formula  space group  case  functional  remark  calculated energy separation between the highest filled and lowest empty states [eV]
tetragonal PbSe₂  #140  Lu-for-Pb substitution (LuPb), with 12.5% lutetium  N12  -  0.000
SrSi2-type BaSi₂  -  Nb-for-Si substitution (NbSi), site fraction 1/16  vdW-DF2  -  0.134
triclinic Ge₂₃Se  #1  well-separated dopants  rev-vdW-DF2  -  0.000
orthorhombic ScAg₂CoF₇  #74  O-for-F substitution (OF) (next to 1 Sc), site fraction 1/28  DFT-r2SCAN  not the ground state; doubtful  0.000
orthorhombic Mn₂HfWO₈  #65  F-for-O substitution (FO) (next to 2 Mn and 1 W), site fraction 1/16  DFT-PBEsol  not the ground state  0.000
monoclinic Ga₅Al₂P₄Sb₃  #8  -  MS1  -  0.000
In7AlSb8  Amm2  neutral Sb vacancy (site 4 of 4), 32-atom cell  DFT-PBEsol  -  0.000
half-Heusler ZrRhSb  -  -  DFT-HSE06  -  1.572